HCHO* → CH₂* + O* on Ru(0001) precovered with 5.9 C₂H₅/nm², surface cell area 1.02 nm²
functional: optB88-vdW//rev-vdW-DF2
remark: the same calculation in rev-vdW-DF2 missed its lab check on clean surfaces' barriers
activation energy (E_a) relative to the adsorbed reactant state: 0.89 eV
transition-state energy relative to that on the clean surface, both referenced to the gas phase: 0.58 eV

reaction Ir(C2H4)2(acac)* → Ir(C2H4)(acac)* + C2H4* on Ir(211) precovered with 7.7 NH per nm², 1.82 nm² cell, acac: acetylacetonate
functional: rev-vdW-DF2
remark: this method missed its lab check on clean surfaces' barriers; the barrier may be far too high, as the path may not begin at the reactant's lowest pose
activation energy (E_a) relative to the adsorbed reactant state: 0.70 eV

bond scission in adsorbed CHCCHC to give 2 CHC* on Rh(100)
functional: rev-vdW-DF2
remark: this method missed its lab check
activation energy (E_a) relative to the adsorbed reactant state: 0.94 eV

the reaction MoCp2Cl2* → Mo(cyclo[CCHCHCHCH])CpCl2* + H* on Mo(110) precovered with 14.3 Al per nm², 1.75 nm² cell
functional: r2SCAN+rVV10//rev-vdW-DF2
remark: the same calculation in rev-vdW-DF2 missed its lab check on clean surfaces' barriers
activation energy (E_a) relative to the adsorbed reactant state: 0.44 eV
saddle-point energy with respect to the gaseous reactant: -1.29 eV